r2SCAN+rVV10 gives the reaction O-H* + Ta(NMe2)5 → O-Ta(NMe2)4* + HNMe2 (first ligand exchange) on monoclinic ZrO2(-111), hydroxylated with 2.3 nm⁻² terminal OH, 2.3 nm⁻² bridging OH and 2.3 nm⁻² H2O (1.33 nm² simulation cell) a TS distance between the H and N atoms that become bonded of 1.53 Å, a TS distance between the Ta and O atoms that become bonded of 2.27 Å, a transition-state interatomic distance of the O–H bond broken in the reaction of 1.07 Å, a transition-state interatomic distance of the Ta–N bond broken in the reaction of 2.19 Å and a lower bound on the imaginary vibrational wavenumber of the transition state of 83 cm-1.